{"compound": "W(CH₃O)₂F₄ + CH₃OH → W(CH₃O)₃F₃ + HF (gas-phase protonolysis)", "method": "ωB97M-V//ωB97X-D3(BJ)", "remark": "this method missed its lab check on transition metals' reaction enthalpies", "enthalpy change from reactants to products at 298 K [kJ/mol]": 7.8, "reaction Gibbs free energy (T = 100 °C, p = 1 bar) [kJ/mol]": 13.5, "reaction Gibbs free energy (T = 200 °C, p = 1 bar) [kJ/mol]": 15.6, "reaction Gibbs free energy (T = 300 °C, p = 1 bar) [kJ/mol]": 17.7, "reaction Gibbs free energy (T = 400 °C, p = 1 bar) [kJ/mol]": 19.7}
{"compound": "oxidation by H₂O₂(aq) combined with F⁻ of the silicon-germanium bond in the SiH(GeH₃)₂-GeH₃ cluster used to model SiGe", "system": "3 further explicit waters, etchant at 1 mol/L, its parts already together, multistep oxidation", "method": "ωB97M-V/C-PCM//B3LYP-D4", "remark": "this method missed its lab check", "relative Gibbs energy of the pre-reactive complex (25 °C, separated reactants as zero) [kJ/mol]": 36.6, "Gibbs free energy of the first transition state (Si-O bond formation and 2 H transfers) relative to the separated reactants at 25 °C [kJ/mol]": 76.6, "G_rel of the intermediate (adduct, 25 °C, separated reactants as reference) [kJ/mol]": 67.1, "ΔG(TS2) vs. separated reactants (Ge–O forming, Si–Ge and O–O breaking, H transfer, 25 °C) [kJ/mol]": 97.0, "free energy of the product complex with respect to the isolated reactants at 25 °C [kJ/mol]": -373.3}
{"compound": "antipolar orthorhombic Pbca ZrO₂ with a lanthanum cation fraction of 6.25% and a compensating oxygen-vacancy concentration of 1.56% of O sites", "system": "clamped to the polar phase's (001) plane at 0% biaxial strain, in its own lowest orientation, one quasi-random Zr30La2O63 cell", "method": "LDA", "remark": "not checked against measurements", "film energy relative to the polar orthorhombic phase (Pca2_1) film [meV per formula unit]": -5.4}
{"compound": "the gas-phase protolysis Ru(EtCp)(dmpd) + HI → Ru(dmpd)I + EtCpH", "system": "EtCpH: 1-ethylcyclopentadiene, dmpd: 2,4-dimethylpentadienyl", "method": "ωB97X-D3(BJ)", "remark": "a structure keeps a stray imaginary mode", "entropy change from separated reactants to the transition state on the singlet potential energy surface at 298 K and 1 bar [J/(mol K)]": -140.7, "ZPVE term in the enthalpy barrier for the singlet channel with respect to infinitely separated reactants [kJ/mol]": -2.5}
{"compound": "amorphous InGaZnO4", "system": "reaction In-O + HBr → In-Br + H-O of one molecule with one In-O bond, at one 2.19 Å bond picked as typical, with the attacked In bonded to 6 O, and the leaving O to 4 In at angles of 108°, 112° and 139° to the bond", "method": "PBE0-D3(BJ) on r²SCAN+rVV10 geometries", "remark": "a learned potential made the glass", "computed Γ-point band gap of the cell before the molecule is introduced [eV]": 3.42}
{"compound": "Au", "space_group": "Fm3̄m, No. 225", "system": "substitutional bismuth (Bi(Au))", "method": "r²SCAN", "remark": "not checked against measurements", "dissolution energy of Bi, referenced to bulk Bi [eV]": 0.73}
{"compound": "amorphous In-Zn oxide (In:Zn = 1:1)", "system": "O atom (bonded to 3 In; 3.10 Å from the defect) at an O vacancy holding one H (charge -1; as H on metal; the missing O was bonded to 1 In and 3 Zn; nearest metals Zn at 2.2 Å, Zn at 2.2 Å, Zn at 2.2 Å, In at 2.3 Å and Zn at 2.7 Å)", "method": "r²SCAN", "remark": "not checked against measurements; a learned potential made the glass; it may ionize in a larger cell; metals trap two of the electrons, and in HSE06 such forms are almost never as stable as charge +1; without the cell's charged background, about 0.2 eV higher per unit of positive charge; with the core hole its sign may differ", "O 1s binding energy shift without final-state effects, relative to the O average in the defect-free film [eV]": -0.37, "ΔEB(O 1s, initial state) with respect to the same site in the defect-free cell [eV]": 0.09}
{"compound": "water-solvated [Pt(CH₂N₅)(OH)(H₂O)₂] complex", "system": "square planar, singlet, ligand bound by 1 ring N; ligand, in any protonation state: 5-aminotetrazolate", "method": "B3LYP-D4/C-PCM with no outer waters", "Pt–N(ring) distance [Å]": 1.989, "d(Pt–OH) [Å]": 1.993, "min. Pt–water bond length [Å]": 2.094, "longest Pt–water bond distance [Å]": 2.107}
{"compound": "monoclinic HfO₂", "system": "tin–oxygen defect pair (Sn(Hf)–Oᵢ), charge +1, spin 1/2, about C1 symmetry, nucleus: O with 1 Sn at 2.03 Å, 2 Hf at 2.08 to 2.13 Å and 1 O at 2.32 Å, 2.32 Å from the atom with the most spin", "method": "DD-PBE0 on HSE06 geometries", "¹⁷O A_iso [MHz]": -13.7, "electron–nuclear dipolar coupling constant T for ¹⁷O (A∥ = A_iso + 2T) [MHz]": -12.4, "nuclear quadrupole coupling constant of ¹⁷O [MHz]": -4.17, "spin density integrated over the atom's Voronoi cell [electrons]": 0.069}
{"compound": "MgF₂(110)", "system": "ligand transfer F* + SnCl4 → Cl* + SnFCl3, which hands Cl to a top Mg atom (originally bonded to 5 F), 1.58 nm² cell", "method": "ωB97M-V//r²SCAN+rVV10", "remark": "not checked against measurements; the product has a lower form", "reaction energy at infinite separation of both reactants and products [eV]": 1.48, "energy to desorb the gaseous product [eV]": 2.39}
{"compound": "alpha-GaN", "system": "tantalum interstitial (Taᵢ), charge +3, no free-carrier scattering, averaged over directions", "method": "r²SCAN + T-matrix and Boltzmann transport", "remark": "this method missed its lab check on dopants that give free carriers; the defect's scattering is probably a little low", "lattice contribution to the thermal conductivity at 300 K with 1 × 10¹⁷ defects per cm³ [W/m-K]": 237, "phonon thermal conductivity at 300 K and a defect density of 1 × 10¹⁸ cm⁻³ [W/m-K]": 218, "κ_lat(300 K) at a defect concentration of 1×10¹⁹ cm⁻³ [W/m-K]": 146, "300 K lattice thermal conductivity at a defect density of 1E20 cm-3 [W/m-K]": 47.9}
{"compound": "the gas-phase dissociative ionization e⁻ + Mo(NMe2)3 → Mo(NMe2)2 + NMe2⁺ (rearranged) + 2 e⁻", "method": "PBE0-D3(BJ)//ωB97X-D3(BJ)", "remark": "not checked against measurements", "minimum energy thermochemically required for the reaction at 0 K [eV]": 8.96}
{"compound": "cluster of 2 Sb atoms on Cu(100)", "system": "lowest form found, unreacted with the surface", "method": "RPBE", "remark": "the same calculation in r2SCAN+rVV10 missed its lab check", "binding energy per atom relative to isolated adatoms (positive = bound) [eV]": 0.07, "adatom detachment energy (one atom, final state an isolated adatom) [eV]": 0.15, "average binding energy per atom of the supported cluster, free-atom reference (positive = bound) [eV]": 3.09}
{"compound": "surface dissociation step CHCHN* + * → C₂H₂* + N* on Co/Si-terminated CoSi₂(110)", "method": "r²SCAN+rVV10//rev-vdW-DF2", "remark": "not checked against measurements", "reaction energy with each species adsorbed separately [eV]": 0.27}
{"compound": "AlMo₃", "space_group": "Pm3̄n, No. 223", "system": "tin diffusion by exchange with a vacancy, on Mo's site, paired with a vacancy of Mo", "method": "RPBE on r²SCAN geometries", "remark": "not checked against measurements", "binding energy of the solute–vacancy pair (positive values mean binding) [eV]": 1.55}
{"compound": "single Au adatom on bare rutile TiO2(110)", "method": "GGA-PBEsol", "remark": "the same calculation in r2SCAN+rVV10 missed its lab check on metal adatoms; depends on the slab's thickness", "adatom binding energy relative to the free atom (negative = bound) [eV]": -0.820}
{"compound": "sapphire (Al₂O₃)", "system": "carbon–silicon defect pair (C(O)–Si(Al)), in its lowest form at each charge", "method": "r²SCAN", "remark": "the supercell may bias an open shell's anisotropy; not checked against measurements", "dE_f/dε for biaxial strain in the (001) plane, tension positive, q = 0 [meV/%]": -80, "strain sensitivity of the defect formation energy under [100] uniaxial tensile stress, signed minimum over orientations (q = 0) [meV/%]": -42, "dE_f/dε for uniaxial stress ∥ [100] (ε > 0 in tension, q = 0, max. over orientations) [meV/%]": -22}
{"compound": "additional Cl atom in a-Ta₅₀Si₂₀N₃₀", "system": "mean over cells, without zero-point energy", "method": "RPBE on rescaled r²SCAN geometries", "remark": "not checked against measurements; a site's energy may be too low, if the glass itself settled; a most stable site has a host atom moved to another place, and a lower one may have been missed; a lower path may have been missed; the glass itself settled at a site, which makes this unsure; the chain of hops may not join up in DFT; for H in metallic glasses such barriers are mostly above the measured ones; a learned potential made the glass", "activation energy of the diffusion coefficient [eV]": 3.64}
{"compound": "reaction Al(Me-amd)(C2H5)* → Al(Me-amd)* + C2H5* on Al/Cu-terminated θ-CuAl2(101)", "system": "Me-amd: N,N'-dimethylacetamidinate", "method": "r²SCAN+rVV10//rev-vdW-DF2", "remark": "the same calculation in rev-vdW-DF2 missed its lab check", "ETS − EIS, with the adsorbed reactant as initial state [eV]": 0.61}
{"compound": "reaction 7/2 Ti(N(CH3)2)2Cl2(g) + 1/2 Si2Cl6(g) → TiSi(s) + 5/2 TiCl4(g) + 7 CH3NCH2(g) + 7/2 H2(g)", "method": "r²SCAN+rVV10//rev-vdW-DF2", "remark": "this method missed its lab check, putting depositions too far uphill", "reaction energy from total electronic energies [eV]": 11.35, "Gibbs reaction energy at 200 °C, all gases at 1 bar each [eV]": 4.22, "Gibbs reaction energy at 300 °C, all gases at 1 bar each [eV]": 3.00, "Gibbs reaction energy at 400 °C, all gases at 1 bar each [eV]": 1.78}
{"compound": "polar orthorhombic (Pca21) Hf0.5Zr0.5O2 with Eu on 12.5% of the cation sites and compensating vacancies on 3.12% of the O sites", "system": "stress-free, one quasi-random Hf14Zr14Eu4O62 cell, single domain, axis 1 the long one and 3 along the polarization as counted from fluorite", "method": "r²SCAN+rVV10", "remark": "not checked against measurements", "elastic constant C44 [GPa]": 75, "elastic constant C55 [GPa]": 61, "elastic constant C66 [GPa]": 98}
{"compound": "ZB AsGa", "system": "gallium–hydrogen defect pair (Ga(As)–Hᵢ), in its lowest form at each charge", "method": "r²SCAN", "(0/1-) charge transition level above the VBM [eV]": 0.28, "pressure derivative of the (0/-1) level position above the valence-band maximum [meV/GPa]": -3, "pressure derivative of the (0/-1) level depth below the conduction-band minimum [meV/GPa]": 113}
{"compound": "bare hexagonal La2O3(0001)", "system": "ordered monolayer of C6H6O (R-OH → RO* + H*, R = phenyl, H* on a surface anion), 2.99 molecules per nm², 2 per cell", "method": "rev-vdW-DF2", "remark": "this kind of calculation missed its lab check; includes a rearrangement of the surface", "film thickness from the topmost atom of the uncoated substrate to the topmost atom of the monolayer, ignoring hydrogen [Å]": 4.5}
{"compound": "reaction Ru(Me-amd)2(CO)2* → Ru(Me-amd)2(CO)* + CO* on Al-terminated RuAl(100) precovered with 22.3 Ru per nm²", "system": "1.61 nm² cell, Me-amd: N,N'-dimethylacetamidinate", "method": "r²SCAN+rVV10//rev-vdW-DF2", "remark": "the same calculation in rev-vdW-DF2 missed its lab check on clean surfaces' barriers; may include the slab's own magnetism; an adsorbed state may be short-lived; the program warned about an electronic state; the search may have missed a lower arrangement of the layer", "ETS − EIS, with the adsorbed reactant as initial state [eV]": 0.23}
{"compound": "C₂H₅* on hfac-precovered Ru(0001) (1.3 hfac/nm²)", "system": "1.59 nm² cell, hfac: hexafluoroacetylacetonate", "method": "RPBE//rev-vdW-DF2", "remark": "the same calculation in rev-vdW-DF2 missed its lab check on clean surfaces; the clean surface's cell may differ in width", "coverage-induced change in adsorption energy from the clean surface (positive if weaker) [eV]": 0.08}
{"compound": "isolated Pt atom adsorbed at the B-type ledge of Pd(111) (triangular microfacet geometry)", "method": "transition-state theory on PBEsol", "remark": "the same calculation in r2SCAN+rVV10 missed its lab check on barriers; the adatom is metastable, as it's lower once it enters or rearranges the surface; the program warned about an electronic state; only a scale, as the barrier is under 3 kT", "terrace hopping rate per path at 400 °C [s⁻¹]": 1.3e+11}
{"compound": "Hf(MeCp)2 adsorbed on Hf/N-terminated HfN(100)", "method": "rev-vdW-DF2", "remark": "this method missed its lab check", "formation energy relative to Hf(s), CH₄(g) and H₂(g) [eV]": 9.96}
{"compound": "baddeleyite (O₂Zr)", "system": "nitrogen–silicon defect pair (N(O)–Si(Zr)), charge -1, at a 4-fold site of O, C1 symmetry, local vibrational mode: the highest of 3, mainly a stretch of O-Si", "method": "r²SCAN", "remark": "its lab check passed, but had no case like this", "harmonic vibrational frequency [cm-1]": 868, "harmonic vibrational frequency with silicon-30 substituted for the defect's silicon-28 atom [cm-1]": 860}
{"compound": "rutile SnO2", "space_group": "P42/mnm", "system": "Cd on Sn's site, charge +1, spin 3/2, about C1 symmetry, nucleus: O with 2 Sn at 2.02 to 2.06 Å and 1 Cd at 2.14 Å, 2.76 Å from the atom with the most spin", "method": "HSE", "¹⁷O principal hyperfine coupling constant (smallest in magnitude) [MHz]": -0.33, "principal component of A(¹⁷O) with the second-largest magnitude [MHz]": -1.06, "principal component of A(¹⁷O) with the largest absolute value [MHz]": -34.3, "core-polarization contribution to the ¹⁷O isotropic hyperfine coupling constant [MHz]": 9.64}
{"compound": "SnF4(001)", "system": "reaction Sn* + 4 F* + 4 HNMe2(g) → Sn vacancy + Sn(NMe2)4(g) + 4 HF(g) at a top Sn atom (originally bonded to 6 F), 1.65 nm² cell", "method": "ωB97M-V//r²SCAN+rVV10", "remark": "r2SCAN+rVV10 missed its lab check on which materials etch", "overall reaction energy, normalised to the number of atoms removed [eV]": 6.43}
{"compound": "amorphous gallium-zinc oxide (2:1 Ga:Zn)", "system": "Ga atom (bonded to 4 O; 3.09 Å from the defect) at an O vacancy holding one H (charge -1; as H on metal; the missing O was bonded to 3 Ga; nearest metals Ga at 1.7 Å, Ga at 1.8 Å, Ga at 2.2 Å, Zn at 2.9 Å and Ga at 3.1 Å)", "method": "r²SCAN", "remark": "not checked against measurements; a learned potential made the glass; metals trap two of the electrons; without the cell's charged background, about 0.2 eV higher per unit of positive charge; with the core hole its sign may differ", "Ga 1s binding energy shift without final-state effects, relative to the Ga average in the defect-free film [eV]": -0.10, "ΔEB(Ga 1s, initial state) with respect to the same site in the defect-free cell [eV]": -0.18}
{"compound": "CW", "space_group": "P6̄m2, No. 187", "system": "sulfur interstitial (Sᵢ), most stable site, S taken from S2 gas", "method": "PBEsol on rescaled r²SCAN geometries", "remark": "not checked against measurements", "solution energy E_sol excluding zero-point energy [eV]": 4.90, "dissolution energy with r2SCAN zero-point correction [eV]": 4.96}